{"formula": "cubic Fe3 V1", "sg": "Pm-3m", "xc": "PBEsol", "remark": "doubtful", "compression modulus [GPa]": 246}
{"formula": "HfRuSn", "sg": "F-43m", "xc": "LDA", "compression modulus [GPa]": 161}
{"formula": "Ta5Nb3Au2", "sg": "Amm2", "xc": "PBEsol", "compression modulus [GPa]": 198}
{"formula": "Ti2PtCuIn2", "sg": "P-6m2", "xc": "HSE06", "compression modulus [GPa]": 136}
{"formula": "rhombohedral Ga1 Lu1 N5 Sc3", "sg": "R3m", "xc": "PBEsol", "compression modulus [GPa]": 208}
{"formula": "tetragonal Br1 Sb1 Sr2", "sg": "P4/mmm", "xc": "MACE-MPA-0 (machine-learned potential)", "compression modulus [GPa]": 33}
{"formula": "rhombohedral ordered Mg0.25Cd0.75S0.5Se0.5", "sg": "R-3m", "xc": "PET-OMAD-S (machine-learned potential)", "compression modulus [GPa]": 73}
{"formula": "tetragonal Ag4 Ca1 Zn2", "sg": "I4/mmm", "xc": "PBEsol", "compression modulus [GPa]": 86}
{"formula": "orthorhombic ordered HfSn0.5Ge0.5O4", "sg": "C222", "xc": "SevenNet-0+D3(BJ) (machine-learned potential)", "compression modulus [GPa]": 167}
{"formula": "cubic Co1 Ge1 Pt1", "sg": "F-43m", "xc": "PET-OMat-S (machine-learned potential)", "compression modulus [GPa]": 167}
{"formula": "ZrSc3Ag4Ga4", "sg": "C2/m", "xc": "PBEsol", "compression modulus [GPa]": 100}
{"formula": "hexagonal Cu1 Ge2 La2 Ni1", "sg": "P-6m2", "xc": "HSE06", "compression modulus [GPa]": 85}
{"formula": "hexagonal B2 Pt3 Y1", "sg": "P6/mmm", "xc": "PET-OMat-S (machine-learned potential)", "compression modulus [GPa]": 203}
{"formula": "CaIrZn", "sg": "Imma", "xc": "PET-OMAD-S (machine-learned potential)", "compression modulus [GPa]": 113}
{"formula": "CuZn2AlS4", "sg": "I-42m", "xc": "PET-MAD-S 1.6 (machine-learned potential)", "compression modulus [GPa]": 77}
{"formula": "monoclinic ordered LiIn0.5Al0.5SeS", "sg": "C2", "xc": "PET-MAD-S 1.6 (machine-learned potential)", "compression modulus [GPa]": 43}
{"formula": "hexagonal Sc2 Ti1 Zn6", "sg": "P6/mmm", "xc": "PBEsol", "compression modulus [GPa]": 96}
{"formula": "Pb4MgSe2Te3", "sg": "R3m", "xc": "MACE-MPA-0 (machine-learned potential)", "compression modulus [GPa]": 41}
{"formula": "monoclinic Co1 Cr1 Mn2 Ta2", "sg": "C2/m", "xc": "HSE06", "compression modulus [GPa]": 266}
{"formula": "tetragonal As1 B4 P2 Sb1", "sg": "P-4m2", "xc": "GFN1-xTB (tight binding)", "compression modulus [GPa]": 148}
{"formula": "cubic ordered Na0.5Li1.5O", "sg": "Pn-3m", "xc": "PBEsol+D3(BJ)", "compression modulus [GPa]": 77}
{"formula": "trigonal Al2 La2 Ni1 Pd3", "sg": "P3m1", "xc": "PET-OMat-S (machine-learned potential)", "compression modulus [GPa]": 82}
{"formula": "tetragonal Ag1 Au6", "sg": "P4/mmm", "xc": "HSE06", "compression modulus [GPa]": 120}
{"formula": "monoclinic Ag1 Br1 Ca1 I2", "sg": "C2", "xc": "HSE06", "compression modulus [GPa]": 21}